Simulation summary

With RPBE, we obtain for a single W adatom on 1 ML pseudomorphic Au/Ru(0001) (remark: not checked against measurements; a lower route may have been missed; a lower site may have been missed; the adatom is metastable, as it's lower once it enters or rearranges the surface; functionals disagree on its spin; the added element's arrangement is assumed) an activation energy for adatom hopping along the easiest direction of 0.473 eV.

Calculations on Mo/Co(2 ML)/Cu(100) (single adatom, pseudomorphic film) with r2SCAN+rVV10 (remark: not checked against measurements; functionals disagree on its spin; the added element's arrangement is assumed) yield an activation energy for adatom hopping along the easiest direction of 0.387 eV and an exchange diffusion barrier with a surface atom of 0.930 eV.

Calculations on an isolated F adatom on Mo(110) with r2SCAN+rVV10 (remark: this method missed its lab check on barriers) yield an activation energy for adatom hopping along the easiest direction of 0.062 eV and a second-lowest directional hopping barrier for surface diffusion of 0.290 eV.